Computed values

Crystal  Symmetry  Case  Functional  Density of electronic states g(E) within roughly 0.4 eV on either side of the Fermi level [states/eV per atom]
orthorhombic InAuCa  Pnma, orthorhombic  Pb on the In site (PbIn), 25% Pb  LDA (VWN)  0.472